Simulation summary

Formula, System, Method, Remark, (+2/+1) charge transition level above the a-La2O3 VBM [eV]
near-interface oxygen vacancy in a-La2O3/a-SiO2, "at a depth of 0.8 Å in amorphous La2O3 from interface 2, with 3 La and 1 Si nearest neighbors", TASK, one site in one model; the defect moves or rebonds away from this site; a nearby site is lower; a lower state of another sort isn't counted; not converged with the cell's size; a lower structure may be missing; the same calculation in HSE06 missed its lab check, 1.25